Q³ α-cristobalite SiO₂(101) surface (4.9 SiOH nm⁻²), band of the Si-O stretch of O bonded to Si and Zn (one mode per cell) at the reacting site after the step O-SiMe3* + ZnEt2 → O-ZnEt* + SiMe3Et (earlier: SiMe3(NMe2) binds at O-H and loses NMe2 as HNMe2), 1.6 nm² per periodic cell by rev-vdW-DF2 (remark: such values missed their lab check in r2SCAN+rVV10; the product may have lower forms) => ω_harm 1052 cm-1